Calculated properties

- manganese indium aluminum oxide (MnInAlO₄) (Imma), neutral native O interstitial (Oᵢ), 28-atom cell: PBEsol (remark: not the ground state) maximum displacement of a host atom from its unrelaxed position 0.825 Å
- Sn3Si5 (P-43m), neutral Li interstitial, 32-atom cell: r²SCAN maximum displacement of a host atom from its unrelaxed position 0.042 Å